crystal	case	method	remark	result
gas-phase dissociation SnH3Me⁺ → SnH2Me + H⁺	-	ωB97M-V//ωB97X-D3(BJ)	not checked against measurements	dissociation energy at 0 K 7.20 eV
amorphous indium-zinc oxide (1:5 In:Zn)	In atom (neighbours O at 2.09, 2.10, 2.11, 2.17 and 2.21 Å; nearest metal Zn at 2.93 Å; 4.61 Å from the defect) at interstitial H (charge 0; as H on metal; nearest metals Zn at 1.7 Å, Zn at 1.8 Å, Zn at 2.9 Å, Zn at 3.2 Å and Zn at 3.2 Å)	r2SCAN meta-GGA	a learned potential made the glass; this form is never the stable one in HSE06	net s spin on the atom (in its PAW sphere) -0.002 electrons; net p spin on the atom (in its PAW sphere) 0.000 electrons; net d spin on the atom (in its PAW sphere) 0.002 electrons